We ran r2SCAN meta-GGA on YbB₂O₄ [Pbcn] (T/K = 300) and found that its median phonon lifetime (heat-carrying modes, κ_max direction) is 0.93 ps.
When Ca2RuH6 [Fm-3m] (at 300 K) is calculated with r2SCAN meta-GGA, the median lifetime of the phonons responsible for heat conduction is 12 ps.
We ran r2SCAN meta-GGA on Cu2PO4 [P-1] (at 300 K) and found that its median lifetime of heat-carrying phonons along the direction of lowest thermal conductivity is 1.7 ps.